Simulation summary

Compound; Case; Functional; Shortest interfacial Al-O bond, adsorbate Al to substrate O [Å]; Largest Al-C bond length change upon adsorption [Å]
Al(iBu)3 adsorbed on hydroxylated α-Al2O3(0001), with 15.3 bridging OH per nm²; adsorbed without dissociation, 0.73/nm²; r2SCAN+rVV10; 1.95; 0.060